Ga2ZnTe2S2 [#5] by r2SCAN+rVV10 shifted to the HSE06 gap → computed onset above band gap 0.67 eV, onset of direct absorption at 10 per μm 2.98 eV, direct absorption at 589 nm 0.34 per μm, efficiency of an ideal solar cell 0.5 μm thick by direct absorption 12.9 %
intermetallic ScAl2 [#194] by r²SCAN → interband ε2 (0.5 eV) 81, interband ε2 (0.75 eV) 49, interband ε2 (1 eV) 29, interband ε2 (1.25 eV) 29, interband ε2 (1.5 eV) 31, interband ε2 (2 eV) 31
scandium niobium carbide ScNb5C3 [#12] by r²SCAN → colour CIELAB (L*) 76, colour CIELAB (a*) 0.00, colour CIELAB (b*) 1, colour CIELAB (C*) 1
FrAlS2O8 [#147] by r²SCAN → mean Bader basin volume (Fr) 40.8 Å³, mean Bader basin volume (Al) 3.2 Å³, mean Bader basin volume (S) 3.4 Å³, mean Bader basin volume (O) 15.4 Å³
Y2ScIn2 [Immm] by r²SCAN → states at the Fermi level 0.55 per eV per atom
RhTe6Br3 [R-3c] by r2SCAN+rVV10 shifted to the HSE06 gap → refractive index at 589 nm (across c) 4.56, refractive index at 589 nm (along c) 4.88
ordered Na1.5Li0.5ThTe3 [#12] by r2SCAN+rVV10 → mean electron mass 0.72 electron masses
thallium barium chromium fluoride TlBa2Cr2F11 [#139] by r2SCAN+U → mean Bader charge (Tl) 0.94 e, mean Bader charge (Ba) 1.74 e, mean Bader charge (Cr) 2.04 e, mean Bader charge (F) -0.77 e
intermetallic HfMn4Al8 [#139] by r²SCAN → field gradient Vzz (Hf) 10.9 ×10²¹ V/m², field gradient's asymmetry (Hf) 0.00, quadrupole coupling size (Hf) 891 MHz, highest NQR line (Hf) 191 MHz, field gradient Vzz (Mn) -5.99 ×10²¹ V/m², field gradient's asymmetry (Mn) 0.15
strontium palladium arsenide SrPd6As2 [#123] by r²SCAN → mean Bader charge (Sr) 1.45 e, mean Bader charge (Pd) -0.16 e, mean Bader charge (As) -0.24 e
LaAg4In2 [I4/mmm] by r²SCAN → mean Bader basin volume (La) 23.0 Å³, mean Bader basin volume (Ag) 21.3 Å³, mean Bader basin volume (In) 20.6 Å³
stannite Cu2HgSnSe4 [I-42m] by r²SCAN → bulk modulus 60 GPa